First-principles data

r²SCAN run on YNbO4 in P2/c finished: nearest neighbours (Nb–O) = 1.86 Å, nearest neighbours (Y–O) = 2.31 Å
r2SCAN+U run on HfVO4 in P2/c finished: nearest neighbours (V–O) = 1.82 Å, nearest neighbours (Hf–O) = 2.12 Å
r²SCAN run on Cu2Ga2SeS3 in C2 finished: nearest neighbours (Cu–S) = 2.29 Å, nearest neighbours (Ga–S) = 2.30 Å, nearest neighbours (Ga–Se) = 2.40 Å
r²SCAN run on Na2MgGeO4 in Pc finished: nearest neighbours (Ge–O) = 1.76 Å, nearest neighbours (Mg–O) = 1.94 Å, nearest neighbours (Na–O) = 2.26 Å
r²SCAN run on SrBAsO5 in P3_121 finished: nearest neighbours (B–O) = 1.44 Å, nearest neighbours (As–O) = 1.65 Å, nearest neighbours (Sr–O) = 2.47 Å
r2SCAN+U run on Li2BaMnV2O8 in P-3 finished: nearest neighbours (V–O) = 1.69 Å, nearest neighbours (Li–O) = 1.96 Å, nearest neighbours (Mn–O) = 2.17 Å, nearest neighbours (Ba–O) = 2.86 Å
r2SCAN+rVV10 run on BaSr4Te5 in I4/mmm finished: nearest neighbours (Sr–Te) = 3.31 Å, nearest neighbours (Ba–Te) = 3.38 Å
r2SCAN+rVV10 run on KCeS2 in R-3m finished: nearest neighbours (Ce–S) = 2.87 Å, nearest neighbours (K–S) = 3.22 Å
r²SCAN run on AgCu2PS4 in I-42m finished: nearest neighbours (P–S) = 2.08 Å, nearest neighbours (Cu–S) = 2.30 Å, nearest neighbours (Ag–S) = 2.55 Å
r2SCAN+rVV10 run on Ag2HgSnTe3S in Cm finished: nearest neighbours (Sn–S) = 2.44 Å, nearest neighbours (Ag–S) = 2.49 Å, nearest neighbours (Ag–Te) = 2.75 Å, nearest neighbours (Hg–S) = 2.75 Å
r2SCAN+rVV10 run on Tl2O in R-3m finished: nearest neighbours (Tl–O) = 2.52 Å
r²SCAN run on Sr7Zr(BO3)6 in R-3 finished: nearest neighbours (B–O) = 1.36 Å, nearest neighbours (Zr–O) = 2.08 Å, nearest neighbours (Sr–O) = 2.48 Å
r²SCAN run on BiRuS in P21/c finished: nearest neighbours (Ru–S) = 2.32 Å, nearest neighbours (Bi–S) = 2.71 Å
r²SCAN run on NaCuAs2Se4 in Fmm2 finished: nearest neighbours (Cu–Se) = 2.39 Å, nearest neighbours (As–Se) = 2.55 Å, nearest neighbours (Na–Se) = 2.91 Å
r²SCAN run on PbZrF6 in Cmme finished: nearest neighbours (Zr–F) = 2.04 Å, nearest neighbours (Pb–F) = 2.45 Å
r2SCAN+U run on Ba3FeNb2O9 in C2/m finished: nearest neighbours (Nb–O) = 1.92 Å, nearest neighbours (Fe–O) = 2.13 Å, nearest neighbours (Ba–O) = 2.88 Å